Mg2In2Se4S [P-3m1] | r2SCAN+rVV10 | constant-volume specific heat capacity at 298 K 0.338 J/(g K)
Li₇SbO₆ [R3, no. 146] | r²SCAN | constant-volume specific heat capacity at 298 K 0.932 J/(g K)
SrSi₇P₁₀ [P1, no. 1] | r²SCAN | constant-volume specific heat capacity at 298 K 0.618 J/(g K)
VCrY₂O₈ [F222, no. 22] | r2SCAN+U | constant-volume specific heat capacity at 298 K 0.544 J/(g K)
Li₂C₆H₄O₈S₂·2H₂O [P1̄, no. 2] | r2SCAN+rVV10 | constant-volume specific heat capacity at 298 K 1.07 J/(g K)
orthorhombic perovskite InPrO₃ | r²SCAN | constant-volume specific heat capacity at 298 K 0.339 J/(g K)
AgYSrTe₂Se [Cmcm, no. 63] | r2SCAN+rVV10 | constant-volume specific heat capacity at 298 K 0.236 J/(g K)
CaSrSeS [R3m, no. 160] | r2SCAN+rVV10 | constant-volume specific heat capacity at 298 K 0.396 J/(g K)
WK₂Br₆ [I4/m, no. 87] | r2SCAN+U+rVV10 | constant-volume specific heat capacity at 298 K 0.295 J/(g K)
Ca₅N₂Se₂ [C2/m, no. 12] | r²SCAN | constant-volume specific heat capacity at 298 K 0.525 J/(g K)
BiLaK₂Te₄ [P2/m, no. 10] | r2SCAN+rVV10 | constant-volume specific heat capacity at 298 K 0.209 J/(g K)
Al₄BaAs₂O₁₂ [I4/m, no. 87] | r²SCAN | constant-volume specific heat capacity at 298 K 0.533 J/(g K)
MnBaSbF [P4/nmm, no. 129] | r2SCAN+rVV10 | constant-volume specific heat capacity at 298 K 0.285 J/(g K)
NbBr4 [C2/m] | r2SCAN+rVV10 | constant-volume specific heat capacity at 298 K 0.289 J/(g K)
γ-Zn3(PO4)2 [P21/c] | r²SCAN | constant-volume specific heat capacity at 298 K 0.572 J/(g K)
Sn₂Be₂As₃P [C2, no. 5] | r²SCAN | constant-volume specific heat capacity at 298 K 0.335 J/(g K)
EuCsAsS₃ [P2₁/c, no. 14] | r2SCAN+rVV10 | constant-volume specific heat capacity at 298 K 0.308 J/(g K)
petedunnite (CaZnSi2O6) [C2/c] | r²SCAN | constant-volume specific heat capacity at 298 K 0.658 J/(g K)
MnSb₂O₆ [P3̄1m, no. 162] | r2SCAN+U | constant-volume specific heat capacity at 298 K 0.418 J/(g K)
Ca4SbPO [I4mm] | r²SCAN | constant-volume specific heat capacity at 298 K 0.485 J/(g K)
tetragonal zircon VBiO₄ [I4₁/amd, no. 141] | r²SCAN | constant-volume specific heat capacity at 298 K 0.357 J/(g K)
BaMnP₂O₈ [C2/m, no. 12] | r2SCAN+U | constant-volume specific heat capacity at 298 K 0.513 J/(g K)
PdY₂O₄ [Pbca, no. 61] | r²SCAN | constant-volume specific heat capacity at 298 K 0.401 J/(g K)
PrSO₄Cl [P2₁/c, no. 14] | r²SCAN | constant-volume specific heat capacity at 298 K 0.452 J/(g K)
LaRbSe₂ [R3̄m, no. 166] | r2SCAN+rVV10 | constant-volume specific heat capacity at 298 K 0.255 J/(g K)
CoCa₂F₆ [P2₁/c, no. 14] | r2SCAN+U | constant-volume specific heat capacity at 298 K 0.770 J/(g K)
CdAg₂SiTe₂Se₂ [C2, no. 5] | r2SCAN+rVV10 | constant-volume specific heat capacity at 298 K 0.246 J/(g K)
VCaLiO₄ [Cmcm, no. 63] | r²SCAN | constant-volume specific heat capacity at 298 K 0.803 J/(g K)
Zn2TiO4 [P4322] | r²SCAN | constant-volume specific heat capacity at 298 K 0.563 J/(g K)
angelellite (Fe₄O₁₁As₂) | r2SCAN+U | constant-volume specific heat capacity at 298 K 0.566 J/(g K)
NdAl3(BO3)4 [R32] | r²SCAN | constant-volume specific heat capacity at 298 K 0.634 J/(g K)
Zr₂AgNaF₁₁ [P1̄, no. 2] | r²SCAN | constant-volume specific heat capacity at 298 K 0.611 J/(g K)